Computed values

| Compound | System | Method | Remark | Quadrupole coupling C_Q of ⁶⁷Zn [MHz] |
|---|---|---|---|---|
| amorphous phase of InGaZnO4 (3 K/ps quench) | Zn atom (bonded to 4 O; 3.69 Å from the defect) at an O vacancy holding two H (charge +2; as one H on metal and a hydroxyl; the missing O was bonded to 2 In, 1 Ga and 1 Zn; nearest metals Ga at 1.9 Å, Zn at 2.1 Å, In at 2.3 Å, In at 2.5 Å and Zn at 3.3 Å) | LAK on r²SCAN geometries | such values missed their lab check; a learned potential made the glass | -19.9 |